Simulation summary

| Crystal | Space group | Functional | Average volume per atom [A^3/atom] |
|---|---|---|---|
| Rb$_{2}$AgMgCl$_{5}$ | Cmc2$_{1}$ | r2SCAN+rVV10 | 27 |
| VRh2Zn | Pmmm | r2SCAN | 13 |
| ScRhCu$_{2}$ | P4/mmm | r2SCAN | 14 |
| MnI$_{2}$F$_{2}$ | Cmmm | r2SCAN+U+rVV10 | 22 |
| RbCoO2 | I-42d | r2SCAN+U | 16 |
| Ba$_{2}$Ru$_{2}$Ge$_{2}$C | C2/m | r2SCAN | 23 |
| LaY$_{2}$ScIn$_{4}$ | R-3m | r2SCAN | 27 |
| ScCoCuIn | F-43m | r2SCAN | 16 |